Simulation summary

Compound  Symmetry  Functional  Net magnetic moment [μB per atom]
rhombohedral Al4C3  R-3m  r2SCAN meta-GGA  0.00